MACE-MPA-0 (machine-learned potential) gives Bi6Cu2SiGeSe14 (P3, No. 143) a polycrystalline transverse sound velocity of 1.288 km s⁻¹ and a Debye temperature derived from elastic moduli of 141.5 K.

MACE-MPA-0 (machine-learned potential) gives La3Y5O12 (Pm) a polycrystalline transverse sound velocity of 2.729 km s⁻¹ and a Debye temperature derived from elastic moduli of 375.6 K.

PBEsol gives RbMnVCl6 (P312) a polycrystalline transverse sound velocity of 1.770 km s⁻¹ and a Debye temperature derived from elastic moduli of 194.3 K.

MACE-MPA-0 (machine-learned potential) predicts that Cs3RbAg2PAs (Pm) has a polycrystalline transverse sound velocity of 1.254 km s⁻¹ and a Debye temperature derived from elastic moduli of 126.9 K.

PBEsol predicts that Co4Cu (R-3m, No. 166) has a polycrystalline transverse sound velocity of 3.322 km s⁻¹ and a Debye temperature derived from elastic moduli of 503.0 K.

vdW-DF-C09 predicts that HgZnS2 (Pmc2_1, No. 26) has a polycrystalline transverse sound velocity of 1.706 km s⁻¹ and a Debye temperature derived from elastic moduli of 202.9 K.

Stillinger-Weber (force field) predicts that CdHgZn8S2Te8 (Cm, No. 8) has a polycrystalline transverse sound velocity of 1.958 km s⁻¹ and a Debye temperature derived from elastic moduli of 216.9 K.

MACE-MPA-0 (machine-learned potential) gives Fe2AlCd11 (Cm, No. 8) a polycrystalline transverse sound velocity of 1.443 km s⁻¹ and a Debye temperature derived from elastic moduli of 176.3 K.

r²SCAN predicts that MnFeSi (P-62m) has a polycrystalline transverse sound velocity of 3.675 km s⁻¹ and a Debye temperature derived from elastic moduli of 530.8 K.

PET-OMat-S (machine-learned potential) gives Co8Fe4Si3Ge (P4/mmm, No. 123) (remark: doubtful: it relaxed to a cell whose proportions differ from the given one's by over 8%) a polycrystalline transverse sound velocity of 2.930 km s⁻¹ and a Debye temperature derived from elastic moduli of 437.7 K.

MACE-MPA-0 (machine-learned potential) predicts that Nd2Al2SiGe3 (P3m1, No. 156) has a polycrystalline transverse sound velocity of 2.067 km s⁻¹ and a Debye temperature derived from elastic moduli of 247.1 K.

PET-MAD-S 1.6 (machine-learned potential) gives Ca6La3Al2GaN3 (C2/m, No. 12) a polycrystalline transverse sound velocity of 3.206 km s⁻¹ and a Debye temperature derived from elastic moduli of 365.6 K.